As impurity at the Σ9 (114)[1-10] symmetric tilt grain boundary in body-centered cubic Mo, solute swapped for a Mo atom 1.5 Å from the plane of the boundary, one per 0.84 nm² of boundary area by r2SCAN (remark: this method missed its lab check) → E<sub>seg</sub> vs. substitutional solute in bulk Mo (E<sub>seg</sub> < 0: segregation favored) -1.04 eV
germanium (100) surface, initially bare with p(2×2) buckled dimers, with 7.8 × 10¹⁴ Cl atoms/cm² adsorbed, A = 1.28 nm² per surface cell by r²SCAN+rVV10 (remark: a rebuilt layer, which a real surface needn't reach) → average Bader charge on added Cl atoms coordinated to 1 Ge -0.52 e, average Cl–Ge bond length of added Cl bonded to 1 Ge 2.153 Å
F interstitial close to the Si(001)/Si<sub>4</sub>O<sub>5</sub>N<sub>2</sub> interface, on the a-Si<sub>4</sub>O<sub>5</sub>N<sub>2</sub> side, 0.6 Å from interface 2, bonds to Si: 1 at charge +1, 1 at charge -1 by r2SCAN (remark: one site in one model; shallow levels aren't counted; includes a wider rearrangement of the stack; its rebonding leaves an atom further out short of a bond) → most stable defect charge state with the Fermi energy at the top of the silicon valence band 1 e, stable charge state with the Fermi level at the conduction band minimum of Si 0.00 e
amorphous In-Ga-Zn oxide (In:Ga:Zn = 2:1:3), In atom (bonded to 6 O; 3.10 Å from the defect) at an O vacancy (charge +2; the missing O was bonded to 1 In and 3 Zn; nearest metals Zn at 1.9 Å, Zn at 2.1 Å, In at 2.5 Å, Zn at 2.6 Å and Zn at 3.1 Å) by r2SCAN (remark: not checked against measurements; a learned potential made the glass; without the cell's charged background, about 0.2 eV higher per unit of positive charge; with the core hole its sign may differ) → initial-state contribution to the In 1s binding energy shift from the average over In atoms in the defect-free film -0.18 eV, ΔE<sub>B</sub>(In 1s, initial state) with respect to the same site in the defect-free cell -0.24 eV
amorphous In-Ga mixed oxide with a molar In-to-Ga ratio of 1:1, O atom (bonded to 2 In and 2 Ga; 3.42 Å from the defect) at interstitial H (charge +1; as a hydroxyl; nearest metals In at 2.4 Å, Ga at 2.4 Å, Ga at 2.5 Å, In at 2.6 Å and In at 3.8 Å) by LAK on r²SCAN geometries (remark: such values missed their lab check; a learned potential made the glass) → nuclear quadrupole coupling constant C_Q of ¹⁷O 3.10 MHz
Zn on Ga's site with added H near the interface of Si3N4 on the polar faces of GaN, 3.5 Å deep in GaN, interface 1, Ga-face (0001) GaN/Si<sub>3</sub>N<sub>4</sub> by HSE06 (remark: one site in one model; its depth differs with its charge) → net spin moment of the cell at charge 0 0.00 Bohr magnetons
wurtzite BeO in P63mc, Zn migration by the vacancy mechanism, path: the lowest for long-range travel within one plane, on Be's site, paired with a vacancy of Be, charge -2 by HSE06 (remark: not checked against measurements) → activation barrier for hopping 1.72 eV
GaN, nearest-neighbor Cd<sub>Ga</sub>–Cd<sub>Ga</sub> pair, charge -1, spin 1/2, about Cs symmetry, nucleus: Ga with 4 N at 1.90 to 1.96 Å, 3.09 Å from the atom with the most spin by PBEsol on HSE06 geometries (remark: the isotropic part lacks core polarization) → ⁶⁹Ga isotropic hyperfine coupling -16.2 MHz, Ga-69 dipolar hyperfine constant A<sub>dip</sub> (A∥ = A<sub>iso</sub> + 2A_dip) -0.33 MHz
a-In–Ga–Zn–O with cation ratio In:Ga:Zn = 5:1:3, Zn atom (neighbours O at 1.90, 1.94, 1.99 and 2.04 Å; nearest metal Zn at 3.08 Å; 2.09 Å from the defect) at an O vacancy (charge +2; the missing O was bonded to 3 In and 1 Zn; nearest metals Zn at 2.1 Å, In at 2.5 Å, In at 2.6 Å, In at 2.8 Å and Zn at 3.1 Å) by r2SCAN (remark: not checked against measurements; a learned potential made the glass; includes a lasting rearrangement of the glass; without the cell's charged background, about 0.2 eV higher per unit of positive charge; with the core hole its sign may differ) → initial-state contribution to the Zn 1s binding energy shift from the average over Zn atoms in the defect-free film -0.44 eV, ΔE<sub>B</sub>(Zn 1s, initial state) with respect to the same site in the defect-free cell -0.57 eV
cubic Sc<sub>2</sub>O<sub>3</sub> in Ia-3, nearest-neighbor H<sub>i</sub>–Zr<sub>Sc</sub> pair, ground-state structure at each charge state q by DD-r²SCAN (remark: the pair may not be bound; not checked against measurements) → trace of the relaxation volume tensor for q = +2, E<sub>F</sub> at the VBM 4.9 Å3, relaxation volume for q = +2, E<sub>F</sub> at the CBM 7.5 Å3, biaxial strain coefficient of the defect formation energy ((001) plane, tensile positive), lowest value over all orientations, charge state +2, Fermi energy at the valence-band edge -88 meV/%, biaxial strain coefficient of the defect formation energy ((001) plane, tensile positive), highest value over all orientations, charge state +2, Fermi energy at the valence-band edge -25 meV/%, dE_f/dε for uniaxial stress ∥ [110] (ε > 0 in tension, q = +2, E<sub>F</sub> = E<sub>VBM</sub>, min. over orientations) -44 meV/%, max. dE_f/dε over orientations (uniaxial stress ∥ [110], tensile ε > 0, q = +2, E<sub>F</sub> = E<sub>VBM</sub>) 4 meV/%
4H-SiC(0001):OH, with a 1:1 ratio of OH to top-layer Si atoms, ordered monolayer of the aminosilane C15H35NSi (O-H* + R-SiMe2(NMe2) → O-SiMe2R* + HNMe2, R = undecyl), 3.05 molecules/nm², 1 per cell by r²SCAN+rVV10 on rev-vdW-DF2 geometries (remark: this kind of calculation missed its lab check; on the hexagonally stacked one of this polytype's two terraces; such changes were mostly too negative; the uncoated slab has two close forms, which differ in work function; the reference surface relaxed to a lower form) → ΔWF upon coating (vacuum-level offset, band bending not included) -0.54 eV
gas-phase protolysis SiH(CH3)3 + CH3C(O)OH → Si(CH3)3(OC(CH3)(O)) + H2 by ωB97X-D3(BJ) → first reactant's reacting Si–H bond length 1.49 Å, Si–H Mayer bond order in the first reactant (reacting bond) 0.94, Hirshfeld charge of Si in the first reactant 0.36 e, second reactant's reacting H–O bond length 0.97 Å, MBO of the reacting H–O bond in reactant 2 0.95